r²SCAN gives an O vacancy near the interface of SiO2 on the (0001) and (000-1) faces of 4H-SiC (a-SiO2, 3.4 Å from interface 1 with the Si-terminated (0001) face of 4H-SiC, 2-Si-bonded site) (remark: one site in one model; shallow levels aren't counted) a stable charge state at the VBM of 4H-SiC of 2 e and an equilibrium defect charge with E_F aligned to the bottom of the conduction band of 4H-SiC of 0.00 e.